First-principles data

Formula, System, Functional, Remark, Result
the reaction CH2CH* → CH2C* + H* on Mo(321), -, harmonic transition-state theory on r²SCAN+rVV10//rev-vdW-DF2, the same calculation in rev-vdW-DF2 missed its lab check on barriers, "log₁₀ of the forward rate constant k_f (s⁻¹) at 200 °C 9.8; log₁₀ of the forward rate constant k_f (s⁻¹) at 300 °C 10.5; log₁₀ of the forward rate constant k_f (s⁻¹) at 400 °C 10.9; 300 °C reverse rate constant per site at unit coverages, log10(k/s⁻¹) 4.3"
Si2H6* → SiH3SiH2* + H* on Si-terminated C54-TiSi2(111) with preadsorbed N(CH3)2 at 3.7 nm⁻², slab area 1.36 × 10⁻¹⁴ cm² per cell, harmonic transition-state theory on optB88-vdW//rev-vdW-DF2, "the same calculation in rev-vdW-DF2 missed its lab check on clean surfaces' barriers; an adsorbed state may be short-lived; it may split as it lands; the layer rearranges into a higher form than its reference, and a lower one may exist; the barrier may be far too high, as the top wasn't joined to the reactant; no saddle, as the path falls straight to the products", log₁₀ of the forward rate constant k_f (s⁻¹) at 200 °C -0.4; log₁₀ of the forward rate constant k_f (s⁻¹) at 300 °C 1.4; log₁₀ of the forward rate constant k_f (s⁻¹) at 400 °C 2.6
elementary step CH2C(O)N* + * → CH2* + NCO* on Cu(111), -, harmonic transition-state theory on RPBE//rev-vdW-DF2, -, "log₁₀ of the forward rate constant k_f (s⁻¹) at 200 °C 8.3; log₁₀ of the forward rate constant k_f (s⁻¹) at 300 °C 9.3; log₁₀ of the forward rate constant k_f (s⁻¹) at 400 °C 10.0; 300 °C reverse rate constant per site at unit coverages, log10(k/s⁻¹) 2.1"
AlH2(CH2CHCH2)* → AlH(CH2CHCH2)* + H* on Al/Rh-terminated RhAl(110), -, harmonic transition-state theory on optB88-vdW//rev-vdW-DF2, the same calculation in rev-vdW-DF2 missed its lab check on barriers, "log₁₀ of the forward rate constant k_f (s⁻¹) at 200 °C 12.9; log₁₀ of the forward rate constant k_f (s⁻¹) at 300 °C 12.9; log₁₀ of the forward rate constant k_f (s⁻¹) at 400 °C 12.9; 300 °C reverse rate constant per site at unit coverages, log10(k/s⁻¹) 11.9; log10 of the fraction of gas-phase collisions with the surface that lead to reaction at 300 °C 0.0"
transfer of N(CH3)2 from adsorbed Al(N(CH3)2)Br to the Al-terminated Al3Ta(110) surface leaving adsorbed AlBr, -, harmonic transition-state theory on r²SCAN+rVV10//rev-vdW-DF2, the same calculation in rev-vdW-DF2 missed its lab check on barriers, log₁₀ of the forward rate constant k_f (s⁻¹) at 200 °C 0.0; log₁₀ of the forward rate constant k_f (s⁻¹) at 300 °C 2.3; log₁₀ of the forward rate constant k_f (s⁻¹) at 400 °C 4.0
the reaction CH3C(C)CH3* → CH3C(C)CH2* + H* on Al-terminated γ-TiAl(110), -, harmonic transition-state theory on rev-vdW-DF2, this method missed its lab check on barriers, "log₁₀ of the forward rate constant k_f (s⁻¹) at 200 °C 2.3; log₁₀ of the forward rate constant k_f (s⁻¹) at 300 °C 4.2; log₁₀ of the forward rate constant k_f (s⁻¹) at 400 °C 5.5; 300 °C reverse rate constant per site at unit coverages, log10(k/s⁻¹) 2.4"
NCCN* dissociation to 2 CN* on Ru(0001), -, harmonic transition-state theory on RPBE//rev-vdW-DF2, -, "log₁₀ of the forward rate constant k_f (s⁻¹) at 200 °C 4.6; log₁₀ of the forward rate constant k_f (s⁻¹) at 300 °C 6.0; log₁₀ of the forward rate constant k_f (s⁻¹) at 400 °C 7.0; 300 °C reverse rate constant per site at unit coverages, log10(k/s⁻¹) -2.3"
bond scission in SiCl2N(CH3)2* to give N(CH3)2* and SiCl2* on ZrSi2(021) with Si termination (axis convention c < a < b), -, harmonic transition-state theory on r²SCAN+rVV10//rev-vdW-DF2, the same calculation in rev-vdW-DF2 missed its lab check on barriers, "log₁₀ of the forward rate constant k_f (s⁻¹) at 200 °C 4.8; log₁₀ of the forward rate constant k_f (s⁻¹) at 300 °C 6.1; log₁₀ of the forward rate constant k_f (s⁻¹) at 400 °C 7.0; 300 °C reverse rate constant per site at unit coverages, log10(k/s⁻¹) 1.7"
the reaction SiOH* → OH* + Si* on Si-terminated tetragonal MoSi2(112), -, harmonic transition-state theory on optB88-vdW//rev-vdW-DF2, the same calculation in rev-vdW-DF2 missed its lab check on barriers; the surface itself rearranges, log₁₀ of the forward rate constant k_f (s⁻¹) at 200 °C 6.1; log₁₀ of the forward rate constant k_f (s⁻¹) at 300 °C 7.2; log₁₀ of the forward rate constant k_f (s⁻¹) at 400 °C 8.0
CH3C(CH2)CH3* → CH3C(CH2)CH2* + H* on W(110), -, harmonic transition-state theory on optB88-vdW//rev-vdW-DF2, the same calculation in rev-vdW-DF2 missed its lab check on barriers, "log₁₀ of the forward rate constant k_f (s⁻¹) at 200 °C 7.9; log₁₀ of the forward rate constant k_f (s⁻¹) at 300 °C 8.9; log₁₀ of the forward rate constant k_f (s⁻¹) at 400 °C 9.5; 300 °C reverse rate constant per site at unit coverages, log10(k/s⁻¹) 1.6; log10 of the fraction of gas-phase collisions with the surface that lead to reaction at 300 °C 0.0"
reaction Ta(N(CH3)2)5(NH2)* → Ta(N(CH3)2)4(NH2)* + N(CH3)2* on N-terminated ε-TaN(10-11), -, harmonic transition-state theory on RPBE//rev-vdW-DF2, -, "log₁₀ of the forward rate constant k_f (s⁻¹) at 200 °C 10.4; log₁₀ of the forward rate constant k_f (s⁻¹) at 300 °C 10.8; log₁₀ of the forward rate constant k_f (s⁻¹) at 400 °C 11.1; 300 °C reverse rate constant per site at unit coverages, log10(k/s⁻¹) -16.7"
Mo(NH)(CO)3* decomposition to MoN(CO)3* + H* over Mo/N-terminated β-Mo2N(001), -, harmonic transition-state theory on RPBE//rev-vdW-DF2, -, "log₁₀ of the forward rate constant k_f (s⁻¹) at 200 °C -1.3; log₁₀ of the forward rate constant k_f (s⁻¹) at 300 °C 1.3; log₁₀ of the forward rate constant k_f (s⁻¹) at 400 °C 3.1; 300 °C reverse rate constant per site at unit coverages, log10(k/s⁻¹) 2.9"
the reaction SiH2SiH2* → 2 SiH2* on Si-terminated NbSi2(10-12), -, harmonic transition-state theory on optB88-vdW//rev-vdW-DF2, the same calculation in rev-vdW-DF2 missed its lab check on barriers; an adsorbate has partly split, log₁₀ of the forward rate constant k_f (s⁻¹) at 200 °C 8.9; log₁₀ of the forward rate constant k_f (s⁻¹) at 300 °C 9.5; log₁₀ of the forward rate constant k_f (s⁻¹) at 400 °C 9.9
step in which adsorbed CH3CHC(O)CHCHCHCH and adsorbed O react to give adsorbed CH2CHC(O)CHCHCHCH and adsorbed OH on Ni(111), -, harmonic transition-state theory on rev-vdW-DF2, "this method missed its lab check on barriers; close to its periodic image, so may depend on the cell's size", "200 °C forward rate constant per site at unit coverages, log10(k/s⁻¹) 1.9; 300 °C forward rate constant per site at unit coverages, log10(k/s⁻¹) 3.8; 400 °C forward rate constant per site at unit coverages, log10(k/s⁻¹) 5.2; 300 °C reverse rate constant per site at unit coverages, log10(k/s⁻¹) 3.3"
the reaction CH2C(CH)NCH* → CHC(CH)NCH* + H* on Si-terminated CoSi2(111), -, harmonic transition-state theory on RPBE//rev-vdW-DF2, -, "log₁₀ of the forward rate constant k_f (s⁻¹) at 200 °C 4.4; log₁₀ of the forward rate constant k_f (s⁻¹) at 300 °C 6.0; log₁₀ of the forward rate constant k_f (s⁻¹) at 400 °C 7.1; 300 °C reverse rate constant per site at unit coverages, log10(k/s⁻¹) 8.5"
CH3N(CH)CH3* → CH3N(C)CH3* + H* on Rh(111), -, harmonic transition-state theory on RPBE//rev-vdW-DF2, -, "log₁₀ of the forward rate constant k_f (s⁻¹) at 200 °C 10.8; log₁₀ of the forward rate constant k_f (s⁻¹) at 300 °C 11.3; log₁₀ of the forward rate constant k_f (s⁻¹) at 400 °C 11.7; 300 °C reverse rate constant per site at unit coverages, log10(k/s⁻¹) 1.7"
CH2NCCH* → CH2NCC* + H* on Ni/Si-terminated NiSi(111), -, harmonic transition-state theory on rev-vdW-DF2, "this method missed its lab check on barriers; the surface itself rearranges; the barrier may be too low, as DFT didn't follow the whole path", "log₁₀ of the forward rate constant k_f (s⁻¹) at 200 °C -3.3; log₁₀ of the forward rate constant k_f (s⁻¹) at 300 °C -0.4; log₁₀ of the forward rate constant k_f (s⁻¹) at 400 °C 1.7; 300 °C reverse rate constant per site at unit coverages, log10(k/s⁻¹) 2.6; log10 of the fraction of gas-phase collisions with the surface that lead to reaction at 300 °C 0.0"
the reaction CH3C(C)OH* → CH3C(C)O* + H* on Ru/Si-terminated CsCl-type RuSi(110), -, harmonic transition-state theory on optB88-vdW//rev-vdW-DF2, the same calculation in rev-vdW-DF2 missed its lab check on barriers, "log₁₀ of the forward rate constant k_f (s⁻¹) at 200 °C 8.8; log₁₀ of the forward rate constant k_f (s⁻¹) at 300 °C 9.6; log₁₀ of the forward rate constant k_f (s⁻¹) at 400 °C 10.2; 300 °C reverse rate constant per site at unit coverages, log10(k/s⁻¹) 7.7"
elementary step CH3CH(CH3)N* + * → CH3C(CH3)N* + H* on NiSi2(111) with Si termination, -, harmonic transition-state theory on RPBE//rev-vdW-DF2, -, "log₁₀ of the forward rate constant k_f (s⁻¹) at 200 °C 10.7; log₁₀ of the forward rate constant k_f (s⁻¹) at 300 °C 11.3; log₁₀ of the forward rate constant k_f (s⁻¹) at 400 °C 11.6; 300 °C reverse rate constant per site at unit coverages, log10(k/s⁻¹) 3.3"
bond scission of adsorbed SiBr2N(CH3)2 that gives N(CH3)2* and SiBr2* on Si-terminated WSi2(112) with the tetragonal crystal structure, -, harmonic transition-state theory on rev-vdW-DF2, this method missed its lab check on barriers, "log₁₀ of the forward rate constant k_f (s⁻¹) at 200 °C 11.1; log₁₀ of the forward rate constant k_f (s⁻¹) at 300 °C 11.5; log₁₀ of the forward rate constant k_f (s⁻¹) at 400 °C 11.7; 300 °C reverse rate constant per site at unit coverages, log10(k/s⁻¹) 10.3"
N(CH3)2 ligand loss from Al(N(CH3)2)(Me-amd)* to give Al(Me-amd)* and N(CH3)2* on the Al/Sc termination of Al3Sc(111), "Me-amd: N,N'-dimethylacetamidinate", harmonic transition-state theory on RPBE//rev-vdW-DF2, -, "log₁₀ of the forward rate constant k_f (s⁻¹) at 200 °C 0.7; log₁₀ of the forward rate constant k_f (s⁻¹) at 300 °C 2.8; log₁₀ of the forward rate constant k_f (s⁻¹) at 400 °C 4.3; 300 °C reverse rate constant per site at unit coverages, log10(k/s⁻¹) 9.8"
TiNBr2* → TiNBr* + Br* on N/Ti-terminated TiN(100), -, harmonic transition-state theory on r²SCAN+rVV10//rev-vdW-DF2, the same calculation in rev-vdW-DF2 missed its lab check on barriers; the saddle has no imaginary mode on a rigid slab, "log₁₀ of the forward rate constant k_f (s⁻¹) at 200 °C -1.4; log₁₀ of the forward rate constant k_f (s⁻¹) at 300 °C 1.1; log₁₀ of the forward rate constant k_f (s⁻¹) at 400 °C 2.8; 300 °C reverse rate constant per site at unit coverages, log10(k/s⁻¹) 8.9"
reaction MoHCp2* → MoCp2* + H* on Si-terminated Mo3Si(110), -, harmonic transition-state theory on rev-vdW-DF2, this method missed its lab check on barriers, "log₁₀ of the forward rate constant k_f (s⁻¹) at 200 °C 9.5; log₁₀ of the forward rate constant k_f (s⁻¹) at 300 °C 10.4; log₁₀ of the forward rate constant k_f (s⁻¹) at 400 °C 11.0; 300 °C reverse rate constant per site at unit coverages, log10(k/s⁻¹) 10.0"
the reaction Cu(CF3C(O)CC(CF3)O)(cod)* → Cu(cod)* + CF3C(O)CC(CF3)O* on Al-terminated θ-CuAl2(001), "cod: 1,5-cyclooctadiene", harmonic transition-state theory on RPBE//rev-vdW-DF2, "the barrier may be far too high, as the path may not begin at the reactant's lowest pose", "log₁₀ of the forward rate constant k_f (s⁻¹) at 200 °C 13.0; log₁₀ of the forward rate constant k_f (s⁻¹) at 300 °C 13.1; log₁₀ of the forward rate constant k_f (s⁻¹) at 400 °C 13.1; 300 °C reverse rate constant per site at unit coverages, log10(k/s⁻¹) 3.1"